Simulation summary

Task: estimate the DFT (PBEsol) result for BaCaO2 [P4/mmm].
Answer: Hill shear modulus 48.67 GPa, E$_{VRH}$ 123.6 GPa, mixing energy relative to BaO and CaO in the Fm$\bar{3}$m structure 188.5 meV per atom, Poisson's ratio from the Hill-averaged bulk and shear moduli 0.270, longitudinal sound speed in the polycrystalline material 5.595 km s⁻¹ and S-wave velocity of the polycrystalline material 3.141 km s⁻¹